Computed values

Cr₂XeF₁₀ (P1̄) / r2SCAN+U+rVV10 / shortest Cr–F bond length: 1.70 angstrom / shortest Xe–F bond length: 1.92 angstrom
Pd8Si2As (C2/m) / r²SCAN / elastic stiffness constant C46: 10.4 GPa
Ca₂SnTe₃ (Immm) / r2SCAN+rVV10 shifted to the HSE06 gap / n (E ∥ a, λ = 589 nm): 3.48 / n_b(589 nm): 2.01 / RI at 589 nm (along c): 3.41
GdCoGa2 (Cmmm) / r²SCAN / elastic stiffness constant C44: 41.3 GPa / elastic stiffness constant C55: 42.5 GPa / elastic stiffness constant C66: 60.9 GPa
Nb₁₂AuGa₃ (Pmmm) / r²SCAN / average volume per atom: 17.3 Å³/atom
Na₃Bi₂MnS₆ (C2/m) / r²SCAN / manganese site moment: 3.78 μB
La₃Pd₂Pt₂Ge₄ (Immm) / r²SCAN / L* (CIELAB colour): 68 / color coordinate a*: 4 / b* (CIELAB color): 1 / CIE 1976 a,b chroma: 5
Mn₆GaAl (P4/mmm) / r²SCAN / DOS(E_F): 0.67 per eV per atom
Pd₃AgHg₂ (Cmmm) / r²SCAN / DOS at the Fermi level (SOC included): 0.23 per eV per atom
Sr₆Si₂NF (Fm3̄m) / HSE / calculated bandgap: 0.38 eV
Ca₃Ag₄Si₄ (Immm) / r²SCAN (remark: metallic, and in good metals electrons carry most of the heat) / bulk modulus divided by modulus of rigidity: 2.24 / longitudinal sound velocity: 4.79 km s⁻¹ / transverse acoustic velocity: 2.53 km s⁻¹ / average acoustic velocity: 2.83 km s⁻¹ / Debye temperature θ_D: 306 K / amorphous limit of the lattice thermal conductivity: 0.72 W/mK
Ca₂Ru₂Al (Immm) / r²SCAN / magnitude of the Ru quadrupole coupling constant: 109 MHz / maximum ruthenium nuclear quadrupole resonance (NQR) frequency: 32.4 MHz / V_zz at the Al nucleus: 4.14 ×10²¹ V/m² / (V_xx − V_yy)/V_zz at the Al site: 0.59 / magnitude of the Al quadrupole coupling constant: 14.7 MHz / maximum aluminum nuclear quadrupole resonance (NQR) frequency: 4.15 MHz
FrSmO₂ (R3̄m) / r²SCAN / m_h* (ab plane): 2.4 mₑ / hole effective mass along [001]: 0.96 mₑ
SiCH2Cl3 (P21/c) / r2SCAN+rVV10 / conduction-band effective mass along c: 0.54 mₑ / electron effective mass along [010]: 0.61 mₑ / electron effective mass m* parallel to the reciprocal axis a*: 0.79 mₑ
K3CeBr7 (Cm) / r2SCAN+rVV10 / energy separation between the two highest valence bands: 0.45 eV
VRuSi (Ima2) / r²SCAN / ΔH_f: -0.59 eV atom⁻¹
Tl₂BaP₄O₁₂ (I4̄) / r2SCAN shifted to the HSE06 gap / ordinary refractive index at 589 nm: 1.71 / RI at 589 nm (along c): 1.74
FeCoRuAl (F4̄3m) / r²SCAN / elastic stiffness constant C11: 287 GPa / elastic stiffness constant C12: 166 GPa / elastic stiffness constant C44: 140 GPa
Cs₃Na₂ZnF₉ (P3̄m1) / r²SCAN / Curie temperature T_C: 76 K / mean-field ordering temperature: 135 K / Θ_CW: 56 K / magnon bandwidth W: 481 meV
RbBi (P21/c) / r2SCAN+rVV10 / electron effective mass along [010]: 0.38 mₑ / m_e* at 7° from c: 1.2 mₑ / m_e* (7° from a*): 2.0 mₑ
PbZrV₂O₈ (P3̄m1) / r2SCAN shifted to the HSE06 gap / static index of refraction (electronic only): 2.04 / high-frequency dielectric constant: 4.16 / index of refraction at 589 nm: 2.10 / birefringence in the long-wavelength limit: 0.096 / birefringence Δn at 589 nm: 0.094 / Abbe's number: 24
K2Sc2Sb2S (I4/mmm) / r2SCAN+rVV10 / average volume of potassium atoms by Bader partitioning: 24.3 Å3 / average volume of scandium atoms by Bader partitioning: 12.0 Å3 / average volume of antimony atoms by Bader partitioning: 55.8 Å3 / average volume of sulfur atoms by Bader partitioning: 26.0 Å3
Tl₂UI₂Br₄ (C2/m) / r2SCAN+U / calculated bandgap: 1.55 eV
Rb₉Au₃O₂ (P3̄m1) / r²SCAN / real relative permittivity (n² − k²) at 633 nm: 1.5 / imaginary part of the relative permittivity at 633 nm: 1.2